When an O atom (bonded to 3 Hf at 2.08 to 2.39 Å; 5.2 Å into the amorphous HfO2 from the SiO2/HfO2 interface nearest the channel's upper face) in a stack of HfO2/SiO2 on Si(110) is calculated with r²SCAN ΔSCF on HSE06 geometries (remark: atoms' shifts narrowly missed their lab check; one small model of the interface; includes this model's interface dipole), the O 1s core-level shift (CLS) from the average BE inside the amorphous SiO2 covering the channel's upper face is -1.74 eV.

When a pair made of Hf on the In site and a Zn antisite on the Ga site in indium gallium zinc oxide (InGaZnO4) (space group P2/m) (Ga and Zn ordered in rows, charge 0, on the In site with 6 O at 2.17 to 2.23 Å, atom: O with 3 Zn at 1.96 to 2.00 Å and 1 Hf at 2.22 Å, 2.0 Å from the defect) is calculated with PBEsol ΔSCF on r²SCAN geometries (remark: such values missed their lab check), the O 1s core-level shift relative to the same site in the perfect crystal is -0.42 eV and the O 1s core-level binding energy shift relative to the average over O sites in the perfect crystal is -0.33 eV.

We ran r²SCAN ΔSCF on an O atom (bonded to 1 Al at 2.00 Å, 2 W at 2.12 to 2.33 Å and 1 Hf at 2.28 Å; bonded to the added Al; 1.8 Å into the monoclinic HfO2(010) from the electrode's outer plane) at Al on Hf's site (3.0 Å into the monoclinic HfO2(010) from the electrode's outer plane) in a stack of W(110)/m-HfO2(010)/W(110) (+5.6 O/nm²) (remark: atoms' shifts narrowly missed their lab check; one small model of the interface; the shift's zero is unsure by a few tenths of an eV) and found that its O 1s CLS vs. the average BE 3–5.5 Å from the metal in defect-free m-HfO2(010) is -0.53 eV.

When an added O atom (bonded to 3 Al at 1.75 to 1.91 Å; 3.5 Å into the amorphous Al2O3 from the electrode's outer plane) at interstitial O (3.5 Å into the amorphous Al2O3 from the electrode's outer plane) in a stack of amorphous Al2O3 capacitor with Mo(110) electrodes and 6.2 excess O atoms per nm² is calculated with r²SCAN ΔSCF (remark: atoms' shifts narrowly missed their lab check; one small model of the interface; the stack has a lower, rebuilt form; includes a wider rearrangement of the stack; the shift's zero is unsure by a few tenths of an eV), the O 1s binding energy minus its average over sites 3 to 5.5 Å from the metal in amorphous Al2O3 without the defect is -0.26 eV.